{"formula": "clean (0001) surface of ruthenium", "case": "surface Ru atom (bonded to 9 Ru, and to O of the adsorbate; level with the adsorbate-free surface's top heavy atom) beside reacted SOCl2 (split into OS (on Ru) and 2 × Cl (on Ru)), adsorbed at a surface density of 0.99 × 10¹⁴ per cm²", "xc": "r2SCAN ΔSCF on r2SCAN+rVV10 geometries", "remark": "other products may be lower", "Ru 3d5/2 binding energy (referenced to the Fermi level, calibrated to one measured line) [eV]": 279.92, "XPS chemical shift of Ru 3d5/2 from the substrate component [eV]": -0.08, "Ru 3d5/2 CLS in the initial-state approximation, relative to the substrate peak [eV]": -0.01, "core-hole screening contribution to the Ru 3d5/2 BE shift relative to the substrate signal [eV]": -0.07}